Calculated properties

Sr4Mn3ReSi4 (I-42m) was studied in N12 (remark: doubtful: the cell and its end members may not have kept one structure), where its energy of mixing from SrMnSi and SrReSi in the P4/nmm structure equals -7.333 meV/atom.
Hg4Ag2Pd3 (Fmm2) was studied in MACE-MPA-0 (machine-learned potential), where its transverse speed of sound in a polycrystal equals 1.233 km/s and its elastic Debye temperature equals 156.2 K.
Within r2SCAN, a Pd-on-Zn substitution in O4SiZn2 phase II (substitution level 1/12) is found to have a net spin moment of the cell of 2 μB and a largest spin moment on one atom of 1.338 μB.
Within LDA, the (11-20) surface of MgO (P63mc) (8.1 Å film) is found to have an electron affinity of 2.9 eV. In the lab, MgO (Fm-3m) shows an electron affinity of 1 eV.
Within PBEsol, Ag substituting for Co (12-fold site) in Co2Al5 (P63/mmc) (1 in 8) is found to have a density of states within about 0.4 eV of the Fermi level of 0.302 states/eV per atom.
Within r2SCAN, neutral interstitial Sr in tetragonal Mg4Sr3Y (P4/mmm, tetragonal) (32-site supercell, all Δμ = 0 relative to the elemental phases) is found to have a defect formation energy of 2.4 eV.
A S-on-P substitution (site 2 of 2) in tetragonal Ga4P3Sb (I-42m, tetragonal) (substitution level 1/12) was studied in r2SCAN, where its lattice constant a equals 5.651 Å, its lattice constant c equals 11.17 Å, its mean distance from the doped site to its 4 nearest neighbours equals 2.457 Å and its change in volume per atom equals 0.703 %.
Cu substituting for Ni in L12 Ni3Sn (Pm-3m) (1 in 24) was studied in WC (remark: doubtful: it includes the strain energy of another functional's geometry), where its substitution energy equals 0.1 eV.
Within r2SCAN, the (10-10) surface of Ca3Mg4Y2 (P-3m1) (9.5 Å film) is found to have a work function of 2.9 eV.
Within SevenNet-0 (machine-learned potential), orthorhombic AsO16P2SbSc4 (Immm, orthorhombic) is found to have a shear modulus (Hill average) of 97.22 GPa, a Young's modulus (Hill average) of 248.2 GPa, a highest zone-centre vibration of the computed cell of 818.7 cm⁻¹, an energy of mixing from Sc2PSbO8 and Sc2PAsO8 in the Cmmm structure of 4.409 meV/atom, a Poisson's ratio (Hill average) of 0.277 and a longitudinal speed of sound in a polycrystal of 8.331 km/s.
Within HSE06, neutral interstitial Ca in monoclinic Ag2Al9Ca3 (C2/m, monoclinic) (28-site supercell, all Δμ = 0 relative to the elemental phases) (remark: doubtful: it includes the strain energy of another functional's geometry) is found to have a defect formation energy of 2.3 eV.
A (11-20)-oriented surface of trigonal BiCaMg2P (P3m1, trigonal) (6.7 Å thick film) was studied in HSE06, where its ionization energy equals 4.7 eV.
A (11-20)-oriented surface of rhombohedral Li2Na2P2Sr (R-3m, rhombohedral) (11.1 Å thick film) was studied in HSE06, where its mean distance to the nearest neighbour equals 2.685 Å, its distance between the film's outermost nuclei equals 9.453 Å and its shortest distance between two atoms equals 2.393 Å.
A neutral Mg-on-In antisite in Mg3In (P63/mmc) (24-atom cell) was studied in LDA, where its density of states within about 0.4 eV of the Fermi level equals 0.401 states/eV per atom.
FeIrMnGa (F-43m) was studied in HSE06 (remark: doubtful), where its volume equals 14 Å³/atom.
A neutral N vacancy in trigonal AlInNSb (P3m1, trigonal) (cell size N_atoms = 36) was studied in PBEsol, where its density of states within about 0.4 eV of the Fermi level equals 0.238 states/eV per atom.